Calculated properties

* CoSi [P2_13], free-standing (100) slab, 1.75 nm thick,, thickness: 32 atomic layers, both terminations: Co/Si, cut 0.87 Å above the next Co/Si layer, top-face adsorbate: O (ordered, 5.2 atoms/nm²), T: 300 K, current: in-plane <100> axis of higher conductance, projection: atomic spheres: r²SCAN (remark: magnetic here, unlike the bulk, perhaps spuriously) layer-resolved ballistic conductance fraction (layer 24 from the top, Co plane) 7.3 %, layer-resolved ballistic conductance fraction (layer 25 from the top, Co plane) 8.3 %, layer-resolved ballistic conductance fraction (layer 26 from the top, Si plane) 0.6 %, layer-resolved ballistic conductance fraction (layer 27 from the top, Si plane) 0.5 %, layer-resolved ballistic conductance fraction (layer 28 from the top, Co plane) 7.8 %, layer-resolved ballistic conductance fraction (layer 29 from the top, Co plane) 13.2 %